splitting of surface-bound C6H6 into surface-bound cyclo[CCHCHCHCHCH] and one H adatom on the (10-11) face of ruthenium by rev-vdW-DF2 (remark: not checked against measurements) → ΔEr (each adsorbed species calculated separately) -0.06 eV
bare molybdenum(110), reaction C4H10O3P* + H2O → BuPO3H2 + OH* at a full inhibitor layer of butylphosphonic acid (bound by BuPO3H2 → PC4H10O3* + ½ H2; 5.9 per nm²), 1.54 nm² cell by r²SCAN+rVV10 (remark: this method missed its lab check on layers' densities and losses) → energy change of reaction from isolated reactants to adsorbed products 0.48 eV, E(separated products) − E(separated reactants) 0.85 eV, reaction energy including product desorption, relative to the separated reactants, with the surface annealed 0.53 eV, reaction energy for desorption of the gaseous product 0.37 eV
reaction CN* → C* + N* on N/Ti-terminated TiN(100) by r²SCAN+rVV10//rev-vdW-DF2 (remark: not checked against measurements) → ΔEr (each adsorbed species calculated separately) 2.83 eV
surface reaction Rh(CH3C(O)CHC(CH2)O)(CO)2* = Rh(CO)2* + CH3C(O)CHC(CH2)O* at Rh(111) by optB88-vdW//rev-vdW-DF2 (remark: this method puts whole depositions too far uphill) → ΔEr (each adsorbed species calculated separately) 0.47 eV
reaction C2H2* → 2 CH* on Ir(111) precovered with 7.8 CH per nm², 1.03 nm² cell by r²SCAN+rVV10//rev-vdW-DF2 (remark: not checked against measurements) → ΔEr (each adsorbed species calculated separately) -0.17 eV
elementary step SiCl3CH3* + * → SiCl2CH3* + Cl* on C54-TiSi2(111) with Si termination by optB88-vdW//rev-vdW-DF2 (remark: not checked against measurements) → ΔEr (each adsorbed species calculated separately) -0.35 eV
amorphous HfO2 surface with an OH density of 6.7 nm⁻², reaction Hf(NMe2)4 → HfC8H24N4(H)* (in which the surface's O-H bond parts, with what it took from the surface in brackets; Hf(NMe2)4 = tetrakis(dimethylamido)hafnium) at a full inhibitor layer of ethanethiol (bound by EtSH + OH* → C2H5S* + H2O; 3.3 per nm²), less one molecule per cell,, 1.19 nm² cell by r²SCAN+rVV10 (remark: not checked against measurements; one patch of a glass that a learned potential made) → energy change of reaction from isolated reactants to adsorbed products -1.94 eV
amorphous SiO2 surface with an OH density of 4.1 nm⁻², reaction [C2H3O2]* + HfCpCl3 → Cl* + [C2H3O2]Hf(C5H5)Cl2 (HfCpCl3 = trichloro(cyclopentadienyl)hafnium) at a full inhibitor layer of acetic acid (bound by AcOH + OH* → C2H3O2* + H2O; 3.4 per nm²), less one molecule per cell,, 1.45 nm² cell by optB88-vdW//r²SCAN+rVV10 (remark: not checked against measurements; one patch of a glass that a learned potential made; the slab has a lower form) → energy change of reaction from isolated reactants to adsorbed products -0.80 eV, E(separated products) − E(separated reactants) 0.36 eV